orthorhombic Pb2TiRuO6 (Pmm2, orthorhombic) (+1.6% biaxial strain in (001), no Poisson relaxation) was studied in r²SCAN, where its net magnetization equals 0.20 μB/atom. Within PBE, orthorhombic HfTi3C2N2 (Pmm2, orthorhombic) (under uniaxial strain of +3% in the [010] direction) is found to have a density of electronic states g(E) within roughly 0.2 eV on either side of the Fermi level of 0.294 states/eV per atom.